Calculated properties

| compound | space group | system | functional | remark | result |
|---|---|---|---|---|---|
| NiPd₂Sc₆Zn₃ | Cmmm | - | AM05 | doubtful: it includes the strain energy of another functional's geometry | E_mix (ref. Sc₂PdZn and Sc₂NiZn, both P4/mmm) 5.802 meV atom⁻¹ |
| AlAuS₂ | P2/c | +2.25% uniaxial strain along [001] | N12 | - | average volume per atom 18 Å3/atom |
| CuPtRuTi | Pmmm | - | HSE | - | density of states N(E) averaged over approximately EF ± 0.2 eV 0.612 states/eV per atom; mean Fermi speed 3.671 10⁵ m/s |
| ordered TaSi₁.₅Ge₀.₅C₂ | R3m | at 6 GPa | r²SCAN | - | lattice constant a 3.218 angstrom; c 43.78 angstrom; density 7.189 g/cm³; average nearest-neighbour interatomic distance 1.959 angstrom; average of the 4 shortest interatomic distances from the Ta site 2.081 angstrom |